Simulation summary

According to DFT-r2SCAN, In4AlP3Sb2 in Imm2, #44 has a density of 4.866 g/cm³, a mean distance to the nearest neighbour of 2.602 Å, a lattice constant a of 4.285 Å, a lattice constant b of 4.314 Å, a lattice constant c of 30.38 Å and a mean distance from the In site to its 4 nearest neighbours of 2.656 Å.
At the DFT-r2SCAN level, TaC in Cmcm shows a density of 12.99 g/cm³, a mean distance to the nearest neighbour of 2.185 Å, a lattice constant a of 3.119 Å, a lattice constant b of 10.29 Å, a lattice constant c of 3.074 Å and a mean distance from the C site to its 2 nearest neighbours of 2.187 Å. In experiments on TaC (Fm-3m), the density is 14.3 g/cm³ (298 K).
According to DFT-r2SCAN, Zr2VRh3 in Immm, #71 has a density of 9.000 g/cm³, a mean distance to the nearest neighbour of 2.621 Å, a lattice constant a of 3.176 Å, a lattice constant b of 4.328 Å, a lattice constant c of 14.55 Å and a mean distance from the V site to its 8 nearest neighbours of 2.601 Å.
According to DFT-r2SCAN, SrCuBr4 in I4/mcm, #140 has a density of 4.379 g/cm³, a mean distance to the nearest neighbour of 2.562 Å, a lattice constant a of 7.303 Å, a lattice constant c of 13.39 Å and a mean distance from the Br site to its first shell of neighbours of 2.440 Å.